harmonic transition-state theory on RPBE//rev-vdW-DF2 predicts that the reaction MoH2Cp2* + H* → MoHCp2* + H2* on Mo(110) precovered with 4.6 H per nm² (slab area 1.75 × 10⁻¹⁴ cm² per cell) (remark: only an estimate, as no saddle converged; may be too fast, as any rise to the separated fragments isn't counted) has a log10 k_fwd (s⁻¹ per site, unit coverages) at 200 °C of -11.7, a log10 k_fwd (s⁻¹ per site, unit coverages) at 300 °C of -7.3 and a log10 k_fwd (s⁻¹ per site, unit coverages) at 400 °C of -4.3.

CCSD(T)//PBE0-D3(BJ) predicts that the gas-phase reaction MoCl → Mo + Cl has a BDE_298 of 360.3 kJ/mol.

HSE06 on r2SCAN geometries gives a Zn atom (bonded to 4 O; 3.71 Å from the defect) at an O vacancy holding one H (charge +1; as H on metal; the missing O was bonded to 2 Ga and 1 Zn; nearest metals Zn at 2.0 Å, Ga at 2.5 Å, Ga at 3.3 Å, In at 3.6 Å and In at 3.7 Å) in low-density a-InGaZnO₄ (ρ = 4.75 g/cm³) (remark: such values missed their lab check; a learned potential made the glass; includes a lasting rearrangement of the glass; the sign means little, as η is near 1) a zinc-67 quadrupolar coupling C_Q of -29.4 MHz.

rev-vdW-DF2 predicts that atomic phosphorus adsorbed on NiAl(110) exposing both Al and Ni atoms (remark: this method missed its lab check) has a formation energy (reference species: PH₃(g), H₂(g)) of -1.07 eV.

r2SCAN+rVV10 predicts that the reaction Si-C + NH3 → Si-NH2 + H-C of one molecule with one Si-C bond in H-containing amorphous SiOCN (11 at.% H, simulated as Si₄₀O₄₀N₁₈C₁₀H₁₄) (averaged over 3 representative bonds) (remark: this method missed its lab check on reaction energies; the glass is a bond-switching model) has a reaction energy relative to the gas-phase molecule and the pristine glass (negative = exothermic) of 0.57 eV.

PBEsol ΔSCF on r2SCAN geometries predicts that Al on Si's site next to Ge on Si's site in alpha-quartz SiO2 [P3221] (charge -1, atom: O with 1 Ge at 1.70 Å and 1 Al at 1.74 Å, 1.7 Å from the defect) (remark: such values missed their lab check) has an O 1s core-electron binding energy shift (ΔCEBE) relative to the pristine lattice of -2.24 eV.

r2SCAN+rVV10//rev-vdW-DF2 gives the reaction Al(CH3)2F* → Al(CH3)F* + CH3* on Ru(0001) (remark: the same calculation in rev-vdW-DF2 missed its lab check; no saddle, as the path falls straight to the products; a reactant or product has no intact minimum) a barrier along the proposed path, relative to the gas-phase reactant of -2.55 eV.

harmonic transition-state theory on optB88-vdW//rev-vdW-DF2 gives SiF₂N(CH₃)₂* dissociation to N(CH₃)₂* + SiF₂* on Si-terminated MoSi₂(112) (tetragonal phase) (remark: the same calculation in rev-vdW-DF2 missed its lab check on barriers) a log₁₀ of the forward rate constant k_f (s⁻¹) at 200 °C of 6.2, a log₁₀ of the forward rate constant k_f (s⁻¹) at 300 °C of 7.4, a log₁₀ of the forward rate constant k_f (s⁻¹) at 400 °C of 8.3 and a lg(k_rev/s⁻¹) at 300 °C, site-normalised, unit coverages of 9.5.